First-principles data

[DFT-LDA] Bi3SbTe6 (Pm) (remark: doubtful: it includes the strain energy of another functional's geometry): formation energy = -0.16 eV/atom
[hybrid DFT (HSE06)] AgScS2 (11-20) surface (R3m), 3.7 Å thin film: computed smallest direct gap = 3.156 eV
[PET-OMat-S (machine-learned potential)] NbVN2 (Pmm2), Cr substituting for V, 1 in 8: substitution energy = 1.48 eV
[DFT (PBEsol)] Al4Ga3P2As5 (Cm): bulk modulus = 75 GPa
[PBE+D3(BJ)] GaLiAu (110) surface (F-43m), 10.6 Å thin film: computed band gap = 0.00 eV
[DFT (PBE)] Cd2ZnTe3 (P3m1): computed smallest direct gap = 0.580 eV
[PET-MAD-S 1.6 (machine-learned potential)] AlCdY3S7 (P63): volume = 21.3 Å³/atom
[DFT (PBE)] Al4CuPt (100) surface (I422), 9.1 Å thin film: work function = 3.96 eV
[revPBE] CoMoSi (F-43m), neutral H_i defect, cell size N_atoms = 24: net spin moment of the cell = 0.023 μB, largest spin moment on one atom = 0.003 μB
[MACE-MPA-0 (machine-learned potential)] tetragonal LaC2, neutral O_i defect, 24-atom cell, C-rich growth conditions: formation energy = -2.26 eV
[RPBE] ZnNaSb (100) surface (P4/nmm), 8.8 Å thin film: computed band gap = 0.45 eV
[r²SCAN+rVV10] ordered WS1.5Te0.5 (P3m1), Br_S defect (site 3 of 3), 1-in-12 replacement (remark: doubtful: it includes the strain energy of another functional's geometry): substitution energy = 1.81 eV
[PBE+D3(BJ)] TaMoS4 (P-6m2), As_S defect (next to 3 Ta), 1-in-16 replacement: lattice constant a = 3.219 Å, lattice constant c = 12.10 Å, mean distance from the doped site to its 3 nearest neighbours = 2.641 Å, change in volume per atom = 0.239 %
[PBE+D3(BJ)] Pt3TeSe5 (P3m1), P_Se defect (site 3 of 5), 1-in-20 replacement: lattice constant a = 3.815 Å, lattice constant c = 14.48 Å, mean distance from the doped site to its 3 nearest neighbours = 2.436 Å, change in volume per atom = -0.833 %
[DFT (PBE)] Pb4SeS3, sheet (remark: doubtful: the cell and its end members may not have kept one structure): energy of mixing from PbSe and PbS as such sheets = 0.118 meV/atom
[vdW-DF-C09] LaSc7 (P-6m2): density of states within about 0.4 eV of the Fermi level = 1.700 states/eV per atom
[vdW-DF-cx] C54 TiGe2 (001) surface (Fddd), 10.9 Å thin film (remark: doubtful: it includes the strain energy of another functional's geometry): surface energy = 1.87 J/m2
[DFT (PBE)] InSc2N3 (I4/mmm), neutral Va_Sc defect, supercell size: 30 atoms, reference: pure elements: formation energy = 8.75 eV
[DFT-LDA] W3NbS4Se4 (P3m1), neutral Va_Se defect (site 3 of 4), cell size N_atoms = 36: density of states within about 0.4 eV of the Fermi level = 0.227 states/eV per atom
[revPBE+D3(BJ)] ordered Sn0.75Ge0.25O2 (C222): volume = 13.3 Å³/atom
[r²SCAN+D3(BJ)] PbSiC2 (R3m), (11-20) surface, 8.5 Å film: computed band gap = 0.00 eV
[DFT (PBEsol)] AlYLuMg (110) surface (F-43m), 7.6 Å thin film: work function = 3.84 eV
[AM05] Nb2TaTi3C6 (P2/m) (remark: doubtful: it includes the strain energy of another functional's geometry): energy of mixing from TiTaC2 and TiNbC2 in the P2/m structure = 0.364 meV/atom
[DFT (PBEsol)] CrLaAsS (P4/nmm), neutral Cr_As defect, cell size N_atoms = 32: density of states within about 0.4 eV of the Fermi level = 0.377 states/eV per atom, net spin moment of the cell = 0.000 μB, largest spin moment on one atom = 2.839 μB